Calculated properties

[DFT (PBEsol)] 4H-SiC, N substituting for C, polytype 4H, h site of the C sublattice, defect charge +1: N-Si bond length (4 nearest Si atoms) = 1.91 angstrom, N–Si stretching force constant for the 4 nearest Si neighbors = 4.2 eV/Å²